Task: estimate the r2SCAN meta-GGA result for the N-doped Σ7 (0001) twist grain boundary of hcp Ru (interstitial, 2.26 solute atoms/nm²) (remark: the solute changed the boundary's structure).
Answer: min. N-Ru interatomic distance, d$_{min}$ 2.05 Å, net Bader charge of the N solute atom -1.10 e and solute-induced expansion normal to the boundary (relative to the clean boundary) 0.11 Å